Calculated properties

With harmonic transition-state theory on r2SCAN+rVV10//rev-vdW-DF2, we obtain for SiCl₂I₂_ads → SiClI₂_ads + Cl_ads on silicon-terminated tetragonal MoSi₂(112) (remark: the same calculation in rev-vdW-DF2 missed its lab check on barriers; an adsorbate has partly split; the path may rise further; the barrier may be far too high, as the path may not begin at the reactant's lowest pose; only an estimate, as no saddle converged) a log10 of the forward rate constant in s⁻¹ (200 °C) of 8.1, a log10 of the forward rate constant in s⁻¹ (300 °C) of 8.9 and a log10 of the forward rate constant in s⁻¹ (400 °C) of 9.5.
With transition-state theory on ωB97M-V//r2SCAN+rVV10, we obtain for H2 adsorbed on amorphous Ta₂O₅ with 4.7 OH per nm², carrying the product of O-H* + MoF₆ → O-MoF₅* + HF (1.27 nm² cell) (remark: not checked against measurements; one patch of a glass that a learned potential made; the precursor's own reaction is doubtful; the slab has a lower form) a log10 of the rate constant of molecular desorption in s⁻¹ (150 °C) of 12.9, a log10 of the rate constant of molecular desorption in s⁻¹ (250 °C) of 12.9, a log10 of the rate constant of molecular desorption in s⁻¹ (350 °C) of 12.8 and a log10 of the rate constant of molecular desorption in s⁻¹ (450 °C) of 12.8.
Calculations on gaseous AlHF (name: fluorohydridoaluminium) with PBE0-D3(BJ)//ωB97X-D3(BJ) yield an adiabatic ionization energy of 7.87 eV.
Calculations on the surface reaction Ir(C₂H₄)F₅_ads → IrF₅_ads + C₂H₄_ads at the Al/Ir-terminated (110) surface of IrAl with RPBE//rev-vdW-DF2 (remark: this method puts whole depositions too far uphill) yield a reaction energy (each species adsorbed separately) of -0.96 eV.